Task: estimate the r2SCAN result for Ba2Cu3ErO6 in No. 123.
Answer: vibrational free energy (50 K) 49 meV/atom, vibrational free energy (100 K) 46 meV/atom, vibrational free energy (200 K) 31 meV/atom, vibrational free energy (298 K) 8 meV/atom, vibrational free energy (600 K) -103 meV/atom and vibrational free energy (1000 K) -307 meV/atom

Q: What does r2SCAN give for Li2Nb2O7Sr in No. 139 (remark: has imaginary modes; without LO-TO splitting)?
A: The highest zone-center phonon frequency is 793 cm⁻¹.

Task: estimate the r2SCAN+SOC result for electron carriers in Cu2HgSe4Sn in No. 31 (remark: The undoped crystal's own electrons and holes change the coefficient by 10 μV/K or more up to 10¹⁸ per cm³ at 300 K, up to 10¹⁹ at 600 K and up to 10¹⁹ at 900 K, and the second set's often at heavier doping and lower temperature too. Those values hang on the gap, and on giving electrons and holes the same relaxation time. r2SCAN can close a real gap).
Answer: Seebeck coefficient at 600 K (doping 1e+18 per cm³) -69 μV/K, Seebeck coefficient at 600 K (doping 1e+19 per cm³) -84 μV/K and Seebeck coefficient at 600 K (doping 1e+20 per cm³) -66 μV/K

Q: What does r2SCAN+U+rVV10 and HSE06 give for CoMoO6Te in No. 18?
A: The elastic constant (C11) is 179 GPa, the elastic constant (C12) is 82.6 GPa, the elastic constant (C13) is 34.8 GPa, the elastic constant (C22) is 164 GPa, the elastic constant (C23) is 18.0 GPa and the elastic constant (C33) is 89.5 GPa.